First-principles data

According to LAK on r2SCAN geometries, a Ga atom (bonded to 4 O; 2.95 Å from the defect) at interstitial H (charge +1; as a hydroxyl; nearest metals In at 2.7 Å, In at 2.7 Å, Ga at 2.9 Å, In at 3.6 Å and Ga at 4.0 Å) in InGaZnO4 in a low-density amorphous state at 5.53 g/cm³ (remark: such values missed their lab check; a learned potential made the glass) has a quadrupole coupling C_Q of ⁷¹Ga of 16.0 MHz.